{"formula": "potassium copper phosphate", "sg": "#61", "xc": "r²SCAN+U", "net magnetic moment μ [μB/atom]": 0.00}
{"formula": "LiCuPdCl₆", "sg": "#102", "xc": "r²SCAN", "net magnetic moment μ [μB/atom]": 0.00}
{"formula": "Li₂CoMnCl₆", "sg": "#146", "xc": "r²SCAN+U", "net magnetic moment μ [μB/atom]": 0.20}
{"formula": "PdPt7", "sg": "Fm-3m", "xc": "r²SCAN", "net magnetic moment μ [μB/atom]": 0.20}
{"formula": "Rb4Sc3UTe8", "sg": "R-3m", "xc": "r²SCAN+rVV10", "net magnetic moment μ [μB/atom]": 0.19}
{"formula": "Na₂MnNpCl₈", "sg": "#10", "xc": "r²SCAN+U+rVV10", "net magnetic moment μ [μB/atom]": 0.67}
{"formula": "Ca3BiTe4", "sg": "I4/mmm", "xc": "r²SCAN+rVV10", "net magnetic moment μ [μB/atom]": 0.00}
{"formula": "V3IrN", "sg": "Cmcm", "xc": "r²SCAN", "net magnetic moment μ [μB/atom]": 0.00}
{"formula": "C₃H₇MnNO₇", "sg": "#19", "xc": "r²SCAN+U+rVV10", "net magnetic moment μ [μB/atom]": 0.00}
{"formula": "TlAmSe₂", "sg": "#166", "xc": "r²SCAN+rVV10", "net magnetic moment μ [μB/atom]": 0.00}
{"formula": "HfFe₅B₂", "sg": "#71", "xc": "r²SCAN", "net magnetic moment μ [μB/atom]": 1.35}
{"formula": "RhAu₅", "sg": "#8", "xc": "r²SCAN", "net magnetic moment μ [μB/atom]": 0.00}